Computed values

symmetric tilt grain boundary in hcp Hf with tilt axis [1-210] and grain boundary plane (20-21)
functional: PBEsol + Landauer transport
remark: the same calculation in r2SCAN missed its lab check
RA: 1.84 fΩ m²
mean probability of electron backscattering at the interface: 49.1 %
area-normalized Landauer conductance: 0.2666 ×10¹⁵ S/m²

Σ7 (0001) twist grain boundary in hcp Ti
functional: LDA + Landauer transport
remark: the same calculation in r2SCAN missed its lab check; its magnetic state is unsure
RA: 1.93 fΩ m²
mean probability of electron backscattering at the interface: 58.2 %
area-normalized Landauer conductance: 0.3010 ×10¹⁵ S/m²